Simulation summary

compound, space group, case, functional, hole effective mass m_h* harmonically averaged over directions [m0]
cubic CaSiO3 perovskite, Pm-3m, at 6 GPa, DFT-PBEsol, 0.847